According to PBEsol, TeS [P1] (-3% biaxial strain in the (001) plane) has a ΔE vs. the undeformed cell of 4.540 meV/atom and a direction-averaged in-plane stress σ_ip (positive for tension) of -1.015 GPa.
According to rVV10, monoclinic Sn1 Te6 Ti2 [C2/m, no. 12] has a lowest zone-center optical phonon frequency (negative if imaginary) of 36.81 cm⁻¹.
At the PET-OMat-S (machine-learned potential) level, D019 Ni3In (-0.8% strain applied along the [1-100] axis) shows a V/N of 13.0 A^3/atom.
According to WC, tetragonal In2 La1 Mg1 Zn1 [I4mm, no. 107] has a V/N of 23.8 A^3/atom.